r2SCAN-D4//PBE0-D3(BJ) predicts that gaseous WO2Cl2 (10 Pa in 100 Pa of N2) (remark: not checked against measurements) has a log10 of the equilibrium monomer fraction at 100 °C, per formula unit of 0.0, a log10 of the equilibrium monomer fraction at 200 °C, per formula unit of 0.0, a log10 of the equilibrium monomer fraction at 300 °C, per formula unit of 0.0 and a log10 of the equilibrium monomer fraction at 400 °C, per formula unit of 0.0. ωB97M-V//PBE0-D3(BJ) gives gaseous ScCp2Cl (10 Pa in 100 Pa of N2) (remark: not checked against measurements) a log10 of the equilibrium monomer fraction at 100 °C, per formula unit of -3.8, a log10 of the equilibrium monomer fraction at 200 °C, per formula unit of -1.4, a log10 of the equilibrium monomer fraction at 300 °C, per formula unit of -0.1 and a log10 of the equilibrium monomer fraction at 400 °C, per formula unit of 0.0. PBE0-D3(BJ) predicts that gaseous ScCl3 (10 Pa in 100 Pa of N2) (remark: not checked against measurements) has a log10 of the equilibrium monomer fraction at 100 °C, per formula unit of -7.5, a log10 of the equilibrium monomer fraction at 200 °C, per formula unit of -4.6, a log10 of the equilibrium monomer fraction at 300 °C, per formula unit of -2.6 and a log10 of the equilibrium monomer fraction at 400 °C, per formula unit of -1.3. CCSD(T)//PBE0-D3(BJ) gives gaseous MoCl5 (10 Pa in 100 Pa of N2) (remark: not checked against measurements; a ground state's spin is unsure) a log10 of the equilibrium monomer fraction at 100 °C, per formula unit of 0.0, a log10 of the equilibrium monomer fraction at 200 °C, per formula unit of 0.0, a log10 of the equilibrium monomer fraction at 300 °C, per formula unit of 0.0 and a log10 of the equilibrium monomer fraction at 400 °C, per formula unit of 0.0.